Calculated properties

reaction Zn(C2H5)(acac)* → Zn(acac)* + C2H5* on Ir(111), acac: acetylacetonate
functional: harmonic transition-state theory on optB88-vdW//rev-vdW-DF2
remark: the same calculation in rev-vdW-DF2 missed its lab check on barriers
base-10 logarithm of the forward reaction rate constant in s⁻¹ at 200 °C: 13.0
base-10 logarithm of the forward reaction rate constant in s⁻¹ at 300 °C: 13.1
base-10 logarithm of the forward reaction rate constant in s⁻¹ at 400 °C: 13.1
log10 of the reverse rate constant in s⁻¹ at 300 °C, per site at unit coverages: 10.3
log10 γ at 300 °C, γ = reaction probability per gas-surface collision: 0.0

Si(110) surface with its remaining dangling bonds terminated by H, reaction Ge2H5* → GeH* + GeH4(g) (elimination from an adsorbed fragment; the group's GeH3 leaves with one of its own H atoms) at two bonded surface atoms (Si-Ge2H5 and Si-H), 1.25 nm² surface cell
functional: transition-state theory on ωB97M-V//r²SCAN+rVV10 with a CCSD(T) cluster correction
remark: not checked against measurements; the products lie above the transition state
log10 k (k in s⁻¹) at 400 °C: 0.9
log10 k (k in s⁻¹) at 600 °C: 3.8
log10 k (k in s⁻¹) at 800 °C: 5.5
log10 k (k in s⁻¹) at 1000 °C: 6.8

yttrium-doped wurtzite AlN (8.33% of cation sites), (0001)-oriented film at -1% biaxial strain, single Al44Y4N48 special quasirandom structure
functional: r²SCAN+rVV10
remark: this method missed its lab check
optical dielectric constant normal to the c-axis: 4.44
high-frequency dielectric constant parallel to the c axis: 4.63

β-Si3N4, Sb_N center, charge -1, spin 1/2, on the N site with 3 Si at a mean 1.74 Å, about Cs symmetry, nucleus: Si with 4 N at 1.68 to 1.75 Å, 3.1 Å from the atom with the most spin, mean of 2 alike
functional: r²SCAN on HSE06 geometries
remark: this charge is never the stable one; the isotropic part lacks core polarization
A_iso(²⁹Si): -109 MHz
anisotropic ²⁹Si hyperfine constant b (A∥ = a + 2b): -5.77 MHz

fcc Rh Σ7(321)[-111] symmetric tilt GB with Cu solute, replacing Rh, 1.23 solute atoms per nm²
functional: PBEsol + Landauer transport
remark: the same calculation in r2SCAN missed its lab check on pure metals' clean boundaries; may not be converged
solute contribution to the specific grain boundary resistance: -0.014 fΩ m²
area-normalized resistance: 0.493 fΩ m²
⟨R⟩, average electron reflection probability: 53.1 %
Landauer–Büttiker conductance per unit area: 1.077 ×10¹⁵ S/m²

isolated neutral Ni–La atom pair, lowest state found, positive when the dipole vector (− to +) points toward La
functional: scalar-relativistic r²SCAN
electric dipole moment μ(r = 1.3 Å): 5.42 D
electric dipole moment μ(r = 1.4 Å): 5.37 D
electric dipole moment μ(r = 1.5 Å): 5.25 D
electric dipole moment μ(r = 1.6 Å): 5.20 D
electric dipole moment μ(r = 1.8 Å): 5.24 D
electric dipole moment μ(r = 2 Å): 3.20 D

one Rh atom on free-standing graphene with a four-atom vacancy (one C plus its three nearest neighbours removed) whose 6 rim atoms each carry one H
functional: rev-vdW-DF2 on r²SCAN+rVV10 geometries
remark: the same calculation in r2SCAN+rVV10 missed its lab check; a lower state that displaces an atom of the sheet isn't counted
maximum binding energy over all sites, relative to the free atom (positive = bound): 3.39 eV
energy of the lowest-energy site referenced to the adatom on the pristine sheet: -1.61 eV

the gas-phase dissociative electron attachment e⁻ + ZrCpF3 → ZrCpF2⁻ + F
functional: ωB97M-V//ωB97X-D3(BJ)
remark: not checked against measurements
0 K thermochemical threshold energy: 6.00 eV

In segregated at the Σ9 (221)[1-10] symmetric tilt grain boundary in bcc Mo, solute at its minimum-energy site, area per solute 0.89 nm²
functional: r2SCAN
d_min(In-Mo) at the In solute: 2.84 Å
Bader charge of the In solute: 0.13 e
Voronoi volume of the In solute: 19.9 Å³

gas-phase reaction Ti(N(CH3)2)2Cl2 → Ti(CH3NCH2)(N(CH3)2)Cl2 + H
functional: r²SCAN-D4//PBE0-D3(BJ)
remark: not checked against measurements
ΔH_r(T = 298 K): 336.9 kJ/mol

Si_db (back-bonded to two Si and one Ge) in the vicinity of the interface of a nitrided SiO2 film on Si0.75Ge0.25(110) pseudomorphic to Si, z = 1.0 Å into Si0.75Ge0.25, with z = 0 at interface 2
functional: HSE06
remark: one site in one model; shallow levels aren't counted
stable charge state at the VBM of Si0.75Ge0.25: 0.00 e
stable charge state at the CBM of Si0.75Ge0.25: -1 e

wet-etch step in which aqueous HF2⁻ cleaves the SiC or SiCO model cluster Si(CH2SiH3)2F-CH2SiH3 at the Si-C bond, with 3 extra water molecules treated explicitly, 1 mol L⁻¹ etchant, direct pathway involving no adduct
functional: r²SCAN-D4/SMD//B3LYP-D4
remark: this method missed its lab check
G(reactant complex) − G(separated reactants) at 25 °C: 24.8 kJ/mol
Gibbs energy of the transition state relative to the separated reactants (Si-F forms, Si-C breaks and H transfer, 25 °C): 145.8 kJ/mol
Gibbs free energy of the product complex relative to the separated reactants at 25 °C: -69.9 kJ/mol